Relaxed structures from a DFT study of an adatom of Fe on free-standing monolayer 2H-MoTe2

They can include metastable forms and reference structures, such as a clean host or a free molecule. Learned potentials proposed many of the starting structures, and made any amorphous part.

A slab (FeMo36Te72, charge +1, net moment 3 μB), relaxed in r2SCAN+rVV10:
109
Lattice="21.2375 0 0 -10.6187 18.3922 0 0 0 20" pbc="T T F"
Te 7.08 2.038 7.647
Te 10.618 2.038 7.647
Te 5.308 5.108 7.647
Te 8.849 5.107 7.631
Te 12.39 5.108 7.646
Te 3.535 8.178 7.647
Te 7.077 8.175 7.63
Te 10.62 8.175 7.631
Te 14.162 8.177 7.648
Te 5.304 11.241 7.647
Te 8.849 11.241 7.648
Te 12.393 11.242 7.647
Te 3.542 2.04 7.686
Te 14.155 2.04 7.686
Te 1.768 5.113 7.685
Te 15.93 5.113 7.686
Te -3.535 8.156 7.681
Te -0.005 8.155 7.682
Te -5.308 11.24 7.66
Te -1.77 11.233 7.667
Te 1.768 11.241 7.66
Te -7.093 14.318 7.683
Te -3.546 14.308 7.667
Te 0.006 14.308 7.667
Te 3.553 14.319 7.683
Te 7.075 14.304 7.686
Te 10.623 14.304 7.686
Te -5.328 17.376 7.683
Te -1.77 17.369 7.661
Te 1.788 17.376 7.682
Te -0.007 2.04 7.818
Te 17.705 2.039 7.816
Te -1.77 5.06 7.757
Te -8.892 17.395 7.757
Te 5.352 17.395 7.757
Te 8.848 17.378 7.817
Mo 8.848 3.068 9.436
Mo 7.084 6.134 9.429
Mo 10.613 6.134 9.429
Mo 5.312 9.195 9.436
Mo 8.849 9.189 9.429
Mo 12.385 9.195 9.436
Mo 3.543 0.008 9.505
Mo 7.081 0.004 9.457
Mo 10.616 0.004 9.457
Mo 14.153 0.007 9.505
Mo 1.839 3.106 9.509
Mo 5.33 3.069 9.455
Mo 12.368 3.07 9.455
Mo 15.861 3.104 9.509
Mo 0.01 6.13 9.505
Mo 3.553 6.146 9.455
Mo 14.143 6.146 9.455
Mo 17.689 6.132 9.505
Mo -1.771 9.194 9.471
Mo 1.774 9.197 9.456
Mo 15.923 9.196 9.457
Mo 7.072 12.242 9.455
Mo 10.625 12.242 9.455
Mo -3.541 12.261 9.458
Mo 0.001 12.261 9.458
Mo 3.541 12.256 9.457
Mo 14.156 12.257 9.457
Mo 8.849 15.247 9.509
Mo -5.311 15.328 9.472
Mo -1.77 15.327 9.459
Mo 1.771 15.328 9.471
Mo 5.315 15.319 9.505
Mo 12.383 15.318 9.505
Mo 17.692 -0.002 9.617
Mo -1.772 3.071 9.616
Mo -10.615 18.389 9.616
Te 7.101 2.05 11.247
Te 10.597 2.05 11.247
Te 5.335 5.124 11.239
Te 8.849 5.115 11.227
Te 12.363 5.124 11.24
Te 3.556 8.19 11.246
Te 7.084 8.171 11.227
Te 10.613 8.171 11.227
Te 14.141 8.189 11.247
Te 5.304 11.217 11.247
Te 8.849 11.21 11.239
Te 12.393 11.217 11.247
Te 3.618 2.058 11.29
Te 14.08 2.058 11.289
Te -1.77 5.166 11.334
Te 1.821 5.17 11.29
Te 15.877 5.169 11.289
Te -3.55 8.199 11.273
Te 0.01 8.198 11.271
Te -5.31 11.239 11.253
Te -1.77 11.246 11.257
Te 1.77 11.239 11.253
Te 7.052 14.23 11.29
Te 10.645 14.23 11.29
Te -7.063 14.284 11.272
Te -3.535 14.302 11.258
Te -0.005 14.302 11.257
Te 3.524 14.284 11.271
Te -8.8 17.342 11.335
Te 5.259 17.342 11.334
Te -5.284 17.367 11.272
Te -1.77 17.371 11.252
Te 1.744 17.367 11.273
Te 0.168 2.141 11.373
Te 17.529 2.141 11.377
Te 8.848 17.176 11.374
Fe 19.469 1.021 12.37

A slab (FeMo36Te72, charge +1, net moment 5 μB), relaxed in r2SCAN+rVV10:
109
Lattice="21.2375 0 0 -10.6187 18.3922 0 0 0 20" pbc="T T F"
Te 3.546 2.045 7.424
Te 7.079 2.046 7.413
Te 10.62 2.045 7.401
Te 14.16 2.047 7.415
Te 17.696 2.045 7.433
Te -1.775 5.094 7.431
Te 1.775 5.095 7.429
Te 5.313 5.106 7.411
Te 8.852 5.109 7.398
Te 12.388 5.109 7.399
Te 15.926 5.106 7.414
Te -3.541 8.172 7.406
Te 0 8.161 7.416
Te 3.541 8.173 7.403
Te 7.082 8.173 7.401
Te 10.62 8.172 7.398
Te 14.158 8.173 7.402
Te -5.311 11.24 7.405
Te -1.771 11.239 7.407
Te 1.772 11.239 7.406
Te 5.312 11.239 7.403
Te 8.853 11.238 7.412
Te 12.386 11.239 7.413
Te -7.093 14.308 7.43
Te -3.551 14.311 7.417
Te 0 14.307 7.406
Te 3.552 14.312 7.417
Te 7.094 14.308 7.429
Te 10.62 14.298 7.423
Te -5.319 17.38 7.429
Te -1.771 17.372 7.405
Te 1.772 17.373 7.406
Te 5.32 17.382 7.43
Te 0 2.025 7.489
Te -8.868 17.381 7.491
Te 8.866 17.38 7.491
Mo 3.56 0.037 9.244
Mo 7.088 0.003 9.21
Mo 10.619 0.002 9.2
Mo 14.15 0.003 9.211
Mo 17.677 0.03 9.249
Mo 1.812 3.063 9.242
Mo 5.314 3.068 9.218
Mo 8.854 3.07 9.199
Mo 12.385 3.07 9.2
Mo 15.924 3.068 9.222
Mo 19.432 3.067 9.248
Mo -0.001 6.118 9.22
Mo 3.549 6.138 9.208
Mo 7.086 6.131 9.198
Mo 10.619 6.131 9.195
Mo 14.153 6.131 9.2
Mo 17.69 6.137 9.211
Mo -5.311 9.196 9.2
Mo -1.773 9.193 9.203
Mo 1.774 9.193 9.202
Mo 5.312 9.195 9.198
Mo 8.853 9.189 9.199
Mo 12.386 9.19 9.199
Mo -3.544 12.259 9.203
Mo 0 12.262 9.2
Mo 3.545 12.259 9.202
Mo 7.078 12.25 9.208
Mo 10.619 12.258 9.218
Mo 14.16 12.251 9.21
Mo -5.32 15.334 9.221
Mo -1.77 15.331 9.203
Mo 1.77 15.331 9.203
Mo 5.321 15.335 9.221
Mo 8.874 15.291 9.242
Mo 12.365 15.29 9.243
Mo -0.001 0.003 9.313
Te 7.098 2.05 11.003
Te 10.618 2.046 10.996
Te 14.139 2.05 11.006
Te 0.005 2.138 11.05
Te -1.789 5.14 11.021
Te 1.791 5.138 11.016
Te 5.325 5.122 11.003
Te 8.855 5.112 10.995
Te 12.383 5.112 10.996
Te 15.913 5.123 11.006
Te -3.545 8.184 11.001
Te 0.001 8.18 11
Te 3.546 8.183 11
Te 7.082 8.173 10.994
Te 10.619 8.168 10.996
Te 14.156 8.173 10.995
Te -5.305 11.231 11.002
Te -1.769 11.24 10.996
Te 1.77 11.24 10.995
Te 5.305 11.23 11.001
Te 8.846 11.22 11.002
Te 12.392 11.221 11.003
Te -7.066 14.275 11.018
Te -3.535 14.302 11.001
Te 0.001 14.304 10.997
Te 3.536 14.302 11
Te 7.066 14.273 11.016
Te -8.778 17.328 11.041
Te 8.773 17.32 11.048
Te -5.276 17.373 11.019
Te -1.76 17.371 11.001
Te 1.759 17.37 11.002
Te 5.273 17.372 11.023
Te 3.58 2.066 11.052
Te 17.66 2.066 11.053
Te 10.62 14.26 11.053
Fe -10.607 18.383 12.602

A slab (FeMo36Te72, charge +1, net moment 5 μB), relaxed in r2SCAN+rVV10:
109
Lattice="21.2375 0 0 -10.6187 18.3922 0 0 0 20" pbc="T T F"
Te 0.002 2.044 7.348
Te 3.544 2.048 7.299
Te 7.082 2.045 7.285
Te 10.618 2.045 7.285
Te 14.158 2.05 7.297
Te 17.701 2.048 7.337
Te -1.77 5.092 7.322
Te 1.776 5.111 7.298
Te 5.312 5.11 7.287
Te 8.851 5.111 7.281
Te 12.389 5.111 7.288
Te 15.925 5.111 7.301
Te -3.54 8.165 7.302
Te 0 8.163 7.302
Te 3.542 8.176 7.285
Te 7.082 8.175 7.28
Te 10.62 8.175 7.282
Te 14.158 8.175 7.289
Te -5.311 11.239 7.293
Te -1.771 11.235 7.293
Te 1.77 11.238 7.289
Te 5.31 11.239 7.284
Te 8.851 11.239 7.288
Te 12.389 11.239 7.289
Te -7.088 14.31 7.303
Te -3.544 14.307 7.293
Te 0.001 14.306 7.291
Te 3.546 14.307 7.296
Te 7.084 14.302 7.297
Te 10.619 14.301 7.301
Te -8.864 17.379 7.323
Te -5.319 17.376 7.303
Te -1.771 17.372 7.29
Te 1.775 17.375 7.296
Te 5.316 17.374 7.308
Te 8.854 17.371 7.338
Mo 3.532 0.01 9.106
Mo 7.08 0.006 9.087
Mo 10.617 0.005 9.085
Mo 14.163 0.007 9.098
Mo -1.77 3.074 9.145
Mo 1.802 3.085 9.101
Mo 5.32 3.068 9.088
Mo 8.85 3.069 9.08
Mo 12.381 3.068 9.087
Mo 15.905 3.081 9.103
Mo 0.006 6.119 9.106
Mo 3.547 6.138 9.088
Mo 7.084 6.134 9.078
Mo 10.617 6.133 9.079
Mo 14.153 6.137 9.09
Mo 17.694 6.123 9.106
Mo -1.77 9.192 9.093
Mo 1.775 9.194 9.086
Mo 5.314 9.195 9.079
Mo 8.85 9.193 9.079
Mo 12.386 9.195 9.083
Mo 15.924 9.195 9.089
Mo -3.541 12.261 9.088
Mo 0.001 12.26 9.085
Mo 3.543 12.257 9.084
Mo 7.077 12.254 9.086
Mo 10.622 12.255 9.09
Mo 14.155 12.259 9.089
Mo -5.313 15.329 9.093
Mo -1.771 15.328 9.086
Mo 1.772 15.328 9.087
Mo 5.318 15.327 9.098
Mo 8.851 15.299 9.103
Mo 12.379 15.327 9.107
Mo -10.611 18.387 9.145
Mo 7.067 18.385 9.124
Te 7.091 2.048 10.882
Te 10.611 2.047 10.881
Te 14.13 2.05 10.894
Te 17.665 2.038 10.913
Te 0.036 2.065 10.92
Te 3.574 2.054 10.898
Te -1.771 5.134 10.917
Te 1.796 5.134 10.899
Te 5.323 5.117 10.879
Te 8.85 5.113 10.875
Te 12.378 5.114 10.881
Te 15.907 5.128 10.899
Te -3.544 8.181 10.889
Te 0.007 8.18 10.887
Te 3.549 8.182 10.882
Te 7.083 8.174 10.875
Te 10.616 8.173 10.877
Te 14.151 8.181 10.884
Te -5.309 11.24 10.884
Te -1.769 11.241 10.883
Te 1.771 11.239 10.88
Te 5.308 11.231 10.88
Te 8.848 11.228 10.88
Te 12.39 11.231 10.885
Te -7.076 14.297 10.89
Te -3.538 14.305 10.884
Te 0 14.305 10.88
Te 3.537 14.298 10.882
Te 7.07 14.277 10.894
Te 10.624 14.277 10.899
Te 8.828 17.345 10.914
Te -8.828 17.357 10.918
Te -5.301 17.373 10.888
Te -1.769 17.372 10.88
Te 1.762 17.372 10.883
Te 5.286 17.357 10.907
Fe 19.513 1.052 12.72

A slab (FeMo36Te72, charge +1, net moment 3 μB), relaxed in HSE06:
109
Lattice="21.0747 0 0 -10.5374 18.2512 0 0 0 20" pbc="T T F"
Te 10.538 2.031 7.445
Te 8.783 5.071 7.444
Te 12.293 5.071 7.444
Te -3.514 8.111 7.445
Te 3.516 8.112 7.445
Te 7.028 8.111 7.445
Te 10.538 8.111 7.444
Te 14.048 8.111 7.445
Te -5.27 11.152 7.445
Te -1.757 11.153 7.443
Te 1.759 11.153 7.444
Te 5.272 11.153 7.446
Te 0.001 14.198 7.443
Te -1.754 17.24 7.445
Te 1.757 17.24 7.445
Te 0.001 2.032 7.502
Te 3.519 2.031 7.466
Te 7.026 2.031 7.455
Te 14.051 2.031 7.456
Te 17.559 2.031 7.466
Te -1.761 5.068 7.463
Te 1.763 5.068 7.463
Te 5.272 5.069 7.455
Te 15.804 5.068 7.455
Te 0.001 8.105 7.452
Te 8.785 11.153 7.456
Te 12.291 11.153 7.455
Te -7.029 14.193 7.463
Te -3.518 14.199 7.452
Te 3.52 14.2 7.453
Te 7.031 14.193 7.463
Te 10.539 14.191 7.466
Te -8.777 17.236 7.502
Te -5.267 17.244 7.462
Te 5.269 17.244 7.463
Te 8.78 17.236 7.503
Mo 7.034 0.002 9.242
Mo 10.539 0.003 9.233
Mo 14.043 0.002 9.243
Mo 8.785 3.046 9.235
Mo 12.291 3.046 9.236
Mo -3.517 6.091 9.243
Mo 0.001 6.078 9.248
Mo 3.519 6.091 9.243
Mo 7.03 6.085 9.236
Mo 10.538 6.084 9.232
Mo 14.046 6.085 9.236
Mo -5.27 9.125 9.233
Mo -1.758 9.125 9.234
Mo 1.76 9.125 9.234
Mo 5.272 9.125 9.234
Mo 8.783 9.122 9.236
Mo 12.293 9.122 9.236
Mo -7.021 12.16 9.243
Mo -3.514 12.166 9.234
Mo 0.001 12.168 9.23
Mo 3.516 12.166 9.234
Mo 7.023 12.161 9.243
Mo -5.272 15.213 9.248
Mo -1.754 15.212 9.234
Mo 1.756 15.213 9.234
Mo 5.275 15.213 9.249
Mo 0.002 0.001 9.281
Mo 3.537 0.018 9.269
Mo 17.54 0.019 9.27
Mo 5.273 3.044 9.252
Mo 15.805 3.044 9.252
Mo 1.784 3.053 9.269
Mo 19.293 3.052 9.269
Mo 10.539 12.165 9.253
Mo 8.787 15.181 9.27
Mo 12.29 15.182 9.27
Te 7.041 2.032 11.031
Te 10.538 2.03 11.024
Te 14.036 2.032 11.031
Te 0.002 2.094 11.031
Te -1.769 5.099 11.042
Te 1.772 5.1 11.042
Te 5.28 5.081 11.031
Te 8.786 5.073 11.024
Te 12.29 5.073 11.024
Te 15.796 5.082 11.031
Te -3.515 8.122 11.026
Te 0.001 8.119 11.024
Te 3.517 8.122 11.026
Te 7.027 8.111 11.024
Te 10.538 8.107 11.025
Te 14.049 8.111 11.023
Te -5.261 11.146 11.026
Te 5.263 11.146 11.027
Te 8.778 11.139 11.031
Te 12.299 11.139 11.031
Te -1.754 11.155 11.019
Te 1.755 11.155 11.02
Te -7.006 14.169 11.042
Te -3.505 14.192 11.024
Te 0.001 14.194 11.02
Te 3.507 14.193 11.024
Te 7.008 14.169 11.043
Te -8.723 17.206 11.031
Te -5.235 17.236 11.042
Te -1.745 17.236 11.026
Te 1.747 17.236 11.027
Te 5.238 17.236 11.043
Te 8.727 17.206 11.031
Te 3.539 2.043 11.057
Te 17.539 2.043 11.058
Te 10.539 14.168 11.058
Fe 0.001 0 12.557

A slab (FeMo36Te72, charge +1, net moment 5 μB), relaxed in HSE06:
109
Lattice="21.0747 0 0 -10.5374 18.2512 0 0 0 20" pbc="T T F"
Te 3.517 2.03 7.33
Te 7.025 2.031 7.314
Te 10.538 2.029 7.302
Te 14.051 2.03 7.311
Te 17.559 2.03 7.325
Te -1.759 5.058 7.328
Te 1.762 5.058 7.329
Te 5.271 5.068 7.316
Te 8.782 5.071 7.301
Te 12.293 5.071 7.298
Te 15.806 5.068 7.313
Te -3.512 8.11 7.304
Te 0.002 8.099 7.318
Te 3.515 8.11 7.307
Te 7.027 8.111 7.304
Te 10.538 8.11 7.302
Te 14.05 8.111 7.303
Te -5.27 11.153 7.306
Te -1.757 11.153 7.307
Te 1.759 11.152 7.307
Te 5.272 11.153 7.308
Te 8.785 11.153 7.316
Te 12.292 11.153 7.315
Te -7.038 14.197 7.331
Te -3.523 14.202 7.317
Te 0.001 14.197 7.307
Te 3.524 14.201 7.317
Te 7.039 14.196 7.33
Te 10.538 14.191 7.333
Te -5.277 17.247 7.331
Te -1.757 17.239 7.305
Te 1.758 17.238 7.303
Te 5.278 17.246 7.328
Te 0.001 2.012 7.387
Te -8.793 17.244 7.386
Te 8.795 17.244 7.385
Mo 3.531 0.03 9.138
Mo 7.035 0.003 9.104
Mo 10.539 0.001 9.092
Mo 14.041 0.002 9.101
Mo 17.545 0.031 9.134
Mo 1.793 3.046 9.138
Mo 5.274 3.043 9.113
Mo 8.785 3.046 9.093
Mo 12.292 3.046 9.091
Mo 15.803 3.042 9.11
Mo 19.282 3.044 9.135
Mo -3.516 6.09 9.102
Mo 0.002 6.07 9.114
Mo 3.518 6.09 9.105
Mo 7.031 6.085 9.095
Mo 10.539 6.083 9.089
Mo 14.045 6.084 9.092
Mo -5.268 9.124 9.093
Mo -1.759 9.123 9.096
Mo 1.761 9.124 9.097
Mo 5.271 9.124 9.095
Mo 8.783 9.12 9.095
Mo 12.293 9.12 9.094
Mo -3.515 12.166 9.096
Mo 0.001 12.167 9.093
Mo 3.516 12.165 9.097
Mo 7.024 12.159 9.106
Mo 10.539 12.161 9.115
Mo 14.052 12.158 9.105
Mo -5.28 15.215 9.114
Mo -1.756 15.214 9.096
Mo 1.758 15.214 9.095
Mo 5.281 15.214 9.113
Mo 8.795 15.178 9.14
Mo 12.28 15.179 9.14
Mo -10.536 18.248 9.194
Te 3.55 2.05 10.934
Te 7.044 2.033 10.891
Te 10.539 2.03 10.88
Te 14.033 2.033 10.888
Te 17.526 2.049 10.931
Te -0.001 2.098 10.916
Te -1.773 5.095 10.904
Te 1.774 5.096 10.907
Te 5.283 5.082 10.891
Te 8.788 5.072 10.882
Te 12.29 5.072 10.881
Te 15.794 5.081 10.887
Te -3.516 8.12 10.887
Te 0.001 8.116 10.886
Te 3.518 8.12 10.889
Te 7.028 8.11 10.884
Te 10.539 8.105 10.882
Te 14.05 8.109 10.881
Te -5.262 11.144 10.888
Te 5.264 11.144 10.889
Te 8.777 11.135 10.892
Te 12.299 11.134 10.892
Te -1.755 11.154 10.882
Te 1.756 11.154 10.883
Te -7.009 14.166 10.907
Te -3.507 14.193 10.887
Te 0.001 14.195 10.881
Te 3.509 14.193 10.886
Te 7.01 14.166 10.908
Te 10.538 14.152 10.933
Te -8.715 17.201 10.926
Te -5.236 17.24 10.904
Te -1.744 17.237 10.887
Te 1.747 17.237 10.886
Te 5.238 17.24 10.902
Te 8.717 17.203 10.922
Fe -0.004 0.016 12.702

A slab (FeMo36Te72, net moment 4 μB), relaxed in HSE06:
109
Lattice="21.0747 0 0 -10.5374 18.2512 0 0 0 20" pbc="T T F"
Te 3.52 2.033 7.429
Te 7.025 2.029 7.429
Te 10.538 2.028 7.419
Te 14.051 2.029 7.429
Te 17.556 2.033 7.429
Te -1.759 5.07 7.433
Te 1.76 5.071 7.433
Te 5.269 5.071 7.428
Te 8.782 5.071 7.418
Te 12.294 5.071 7.418
Te 15.807 5.071 7.428
Te -3.512 8.115 7.42
Te 0 8.108 7.428
Te 3.513 8.115 7.42
Te 7.025 8.113 7.419
Te 10.538 8.112 7.417
Te 14.051 8.113 7.419
Te -5.266 11.154 7.419
Te -1.756 11.155 7.421
Te 1.756 11.155 7.422
Te 5.267 11.154 7.42
Te 8.781 11.155 7.428
Te 12.294 11.155 7.428
Te -7.027 14.193 7.432
Te -3.516 14.199 7.429
Te 0 14.196 7.421
Te 3.517 14.199 7.429
Te 7.027 14.193 7.432
Te 10.538 14.187 7.428
Te -5.267 17.242 7.432
Te -1.754 17.237 7.42
Te 1.755 17.237 7.42
Te 5.268 17.242 7.432
Te 0 2.031 7.468
Te -8.781 17.238 7.472
Te 8.782 17.238 7.472
Mo 3.551 0.032 9.231
Mo 10.538 0 9.208
Mo 17.524 0.032 9.231
Mo 5.271 3.045 9.219
Mo 8.786 3.045 9.207
Mo 12.29 3.045 9.207
Mo 15.805 3.045 9.219
Mo 1.801 3.059 9.231
Mo 19.275 3.059 9.231
Mo -3.514 6.096 9.213
Mo 0 6.082 9.221
Mo 3.515 6.096 9.214
Mo 7.029 6.087 9.207
Mo 10.538 6.085 9.205
Mo 14.046 6.087 9.207
Mo -5.268 9.127 9.207
Mo -1.758 9.128 9.21
Mo 1.758 9.128 9.21
Mo 5.268 9.127 9.208
Mo 8.782 9.122 9.207
Mo 12.294 9.122 9.207
Mo -7.015 12.161 9.214
Mo -3.512 12.165 9.21
Mo 0 12.169 9.208
Mo 3.513 12.166 9.21
Mo 7.016 12.161 9.214
Mo 10.538 12.166 9.22
Mo -5.272 15.212 9.221
Mo -1.753 15.212 9.21
Mo 1.754 15.211 9.21
Mo 5.272 15.212 9.221
Mo 8.79 15.16 9.231
Mo 12.286 15.16 9.231
Mo -3.501 18.247 9.214
Mo 3.502 18.247 9.214
Mo 0 0.006 9.25
Te 3.539 2.044 11.03
Te 7.037 2.03 10.997
Te 10.538 2.029 10.995
Te 14.039 2.03 10.997
Te 17.536 2.044 11.03
Te 0 2.089 11.011
Te -1.768 5.093 11.01
Te 1.769 5.093 11.01
Te 5.276 5.081 10.998
Te 8.785 5.072 10.994
Te 12.291 5.072 10.994
Te 15.799 5.08 10.998
Te -3.514 8.121 11
Te 0 8.119 10.999
Te 3.515 8.121 11
Te 7.026 8.112 10.994
Te 10.538 8.109 10.994
Te 14.05 8.112 10.994
Te -5.262 11.148 11
Te 5.263 11.148 11
Te 8.777 11.143 10.997
Te 12.299 11.143 10.997
Te -1.754 11.155 10.997
Te 1.755 11.155 10.997
Te -7.012 14.175 11.011
Te -3.507 14.193 10.998
Te 0 14.195 10.997
Te 3.508 14.193 10.998
Te 7.013 14.174 11.011
Te 10.538 14.165 11.03
Te -8.73 17.208 11.008
Te -5.244 17.238 11.011
Te -1.748 17.236 11
Te 1.748 17.236 11
Te 5.244 17.238 11.011
Te 8.73 17.208 11.008
Fe 0 0 12.583

A slab (FeMo36Te72, net moment 6 μB), relaxed in HSE06:
109
Lattice="21.0747 0 0 -10.5374 18.2512 0 0 0 20" pbc="T T F"
Te 3.524 2.094 7.331
Te 8.782 5.076 7.348
Te 12.295 5.069 7.349
Te 7.018 8.115 7.348
Te 10.533 8.108 7.346
Te 5.26 11.152 7.35
Te 10.482 14.15 7.325
Te -3.494 14.186 7.338
Te 0.02 2.002 7.432
Te 7.017 2.045 7.368
Te 10.536 2.029 7.354
Te 14.056 2.029 7.362
Te 17.571 2.022 7.38
Te -1.755 5.053 7.376
Te 1.759 5.071 7.382
Te 5.274 5.092 7.359
Te 15.808 5.064 7.36
Te -3.511 8.106 7.353
Te 0 8.103 7.361
Te 3.509 8.119 7.351
Te 14.048 8.113 7.354
Te -1.755 11.149 7.358
Te 8.763 11.137 7.359
Te -5.269 11.154 7.355
Te 1.756 11.153 7.353
Te 12.276 11.153 7.367
Te -7.031 14.198 7.403
Te 0.005 14.196 7.356
Te 3.519 14.199 7.361
Te 7.023 14.191 7.38
Te -5.27 17.244 7.399
Te -1.756 17.237 7.358
Te 1.762 17.239 7.353
Te 5.283 17.244 7.375
Te 8.814 17.233 7.433
Te -8.738 17.212 7.49
Mo 10.545 -0.002 9.14
Mo 14.049 0 9.149
Mo 12.294 3.044 9.14
Mo 8.785 3.057 9.14
Mo -3.515 6.085 9.149
Mo 7.032 6.098 9.14
Mo 10.538 6.085 9.136
Mo 14.049 6.082 9.139
Mo -5.262 9.122 9.139
Mo -1.756 9.118 9.143
Mo 1.757 9.126 9.143
Mo 5.263 9.129 9.14
Mo 8.773 9.111 9.14
Mo 12.281 9.116 9.14
Mo 14.049 12.135 9.15
Mo -3.506 12.17 9.144
Mo 0.006 12.165 9.141
Mo 3.512 12.165 9.143
Mo -1.753 15.199 9.144
Mo 1.762 15.213 9.143
Mo 0 0.001 9.241
Mo 7.051 0.018 9.151
Mo 17.553 0.016 9.181
Mo 3.585 0.181 9.184
Mo 15.809 3.041 9.157
Mo 19.301 3.039 9.181
Mo 1.803 3.056 9.184
Mo 5.261 3.083 9.16
Mo -0.004 6.082 9.16
Mo 3.522 6.108 9.151
Mo 7.006 12.147 9.15
Mo 10.497 12.156 9.159
Mo 12.161 15.055 9.182
Mo -5.197 15.175 9.163
Mo 5.267 15.215 9.159
Mo 8.792 15.158 9.182
Te 7.036 2.048 10.931
Te 10.537 2.03 10.924
Te 14.038 2.032 10.934
Te -1.77 5.09 10.949
Te 1.772 5.109 10.947
Te 5.286 5.108 10.941
Te 8.787 5.078 10.928
Te 12.291 5.072 10.925
Te 15.797 5.078 10.935
Te -3.515 8.116 10.933
Te -0.001 8.119 10.936
Te 3.513 8.129 10.937
Te 7.02 8.115 10.931
Te 10.533 8.104 10.929
Te 14.047 8.112 10.922
Te -5.263 11.145 10.932
Te -1.752 11.149 10.926
Te 5.253 11.144 10.938
Te 8.756 11.12 10.938
Te 12.282 11.136 10.929
Te 1.754 11.154 10.931
Te -7.007 14.163 10.926
Te 0.007 14.193 10.928
Te 3.505 14.192 10.935
Te 6.998 14.162 10.946
Te -8.662 17.166 10.899
Te -5.227 17.239 10.932
Te -1.744 17.236 10.93
Te 1.752 17.237 10.933
Te 17.539 2.041 10.971
Te 0.018 2.094 10.97
Te 3.556 2.116 11.027
Te 10.479 14.113 11.029
Te -3.478 14.176 10.962
Te 5.244 17.238 10.95
Te 8.734 17.188 10.964
Fe -10.455 18.186 12.675

A slab (FeMo36Te72, net moment 2 μB), relaxed in HSE06:
109
Lattice="21.0747 0 0 -10.5374 18.2512 0 0 0 20" pbc="T T F"
Te -0.002 2.032 7.543
Te 3.52 2.034 7.481
Te 7.024 2.028 7.479
Te 10.537 2.029 7.466
Te 14.049 2.028 7.479
Te 17.552 2.035 7.481
Te -1.762 5.075 7.481
Te 1.761 5.073 7.481
Te 5.268 5.071 7.479
Te 8.782 5.071 7.465
Te 12.293 5.071 7.465
Te 15.806 5.072 7.479
Te -3.513 8.117 7.465
Te 0 8.107 7.479
Te 3.513 8.116 7.465
Te 7.025 8.112 7.466
Te 10.538 8.111 7.465
Te 14.05 8.112 7.467
Te -5.265 11.152 7.465
Te -1.756 11.155 7.467
Te 1.755 11.154 7.467
Te 5.265 11.151 7.464
Te 8.781 11.153 7.479
Te 12.295 11.154 7.48
Te -7.025 14.189 7.48
Te -3.518 14.199 7.479
Te 0 14.195 7.466
Te 3.517 14.199 7.478
Te 7.025 14.189 7.48
Te 10.537 14.184 7.48
Te -8.782 17.236 7.545
Te -5.265 17.241 7.48
Te -1.753 17.236 7.465
Te 1.752 17.236 7.465
Te 5.263 17.241 7.48
Te 8.78 17.237 7.546
Mo 0 0.005 9.326
Mo 3.571 0.038 9.288
Mo 10.537 -0.001 9.254
Mo 17.501 0.039 9.288
Mo 5.27 3.044 9.271
Mo 8.786 3.046 9.255
Mo 12.288 3.046 9.255
Mo 15.803 3.045 9.271
Mo 1.816 3.075 9.288
Mo 19.255 3.077 9.288
Mo -3.514 6.104 9.262
Mo 0 6.08 9.271
Mo 3.513 6.103 9.262
Mo 7.03 6.087 9.255
Mo 10.537 6.084 9.252
Mo 14.044 6.087 9.255
Mo -5.267 9.128 9.255
Mo -1.76 9.13 9.257
Mo 1.76 9.13 9.256
Mo 5.267 9.127 9.254
Mo 8.782 9.119 9.255
Mo 12.293 9.119 9.255
Mo -7.009 12.158 9.262
Mo -3.511 12.163 9.257
Mo 0 12.168 9.254
Mo 3.511 12.162 9.256
Mo 7.009 12.158 9.262
Mo 10.538 12.165 9.271
Mo 8.784 15.136 9.288
Mo 12.291 15.137 9.288
Mo -5.274 15.213 9.271
Mo -1.751 15.212 9.256
Mo 1.751 15.211 9.256
Mo 5.273 15.212 9.27
Mo -3.497 18.243 9.262
Mo 3.495 18.243 9.262
Te 7.04 2.029 11.044
Te 10.537 2.028 11.041
Te 14.033 2.029 11.044
Te 5.277 5.084 11.045
Te 8.785 5.072 11.042
Te 12.29 5.072 11.042
Te 15.797 5.085 11.045
Te -3.515 8.126 11.049
Te 0 8.122 11.043
Te 3.516 8.125 11.048
Te 7.025 8.112 11.041
Te 10.537 8.108 11.042
Te 14.05 8.112 11.042
Te -5.259 11.145 11.049
Te 5.259 11.145 11.048
Te 8.773 11.139 11.044
Te 12.302 11.14 11.045
Te -1.753 11.156 11.044
Te 1.754 11.156 11.044
Te -3.505 14.192 11.043
Te 0 14.193 11.044
Te 3.505 14.191 11.043
Te -8.706 17.193 11.049
Te -1.744 17.234 11.048
Te 1.743 17.234 11.048
Te 8.705 17.193 11.049
Te 3.544 2.047 11.085
Te 17.528 2.048 11.085
Te -0.002 2.118 11.051
Te -1.775 5.106 11.066
Te 1.774 5.105 11.065
Te -7.004 14.163 11.066
Te 7.003 14.163 11.065
Te 10.537 14.157 11.086
Te -5.231 17.236 11.065
Te 5.229 17.236 11.065
Fe -0.001 0.001 12.536
